Simulation summary

Calculations on Ga2Ag4Mg3 (C2/m) with DFT (r2SCAN) (remark: metallic, and in good metals electrons carry most of the heat) yield a bulk over shear modulus of 3.30, a longitudinal sound speed of 3.89 km/s, a transverse sound speed of 1.81 km/s, a mean sound speed of 2.04 km/s, a Debye temperature of 232 K and a minimum lattice thermal conductivity of 0.61 W/(m K).

Calculations on Sn2AgMgCa (I-4m2) with DFT (r2SCAN) yield a nearest neighbours (Sn–Sn) of 2.77 Å, a nearest neighbours (Ag–Sn) of 2.83 Å, a nearest neighbours (Mg–Sn) of 2.83 Å and a nearest neighbours (Ca–Sn) of 3.49 Å.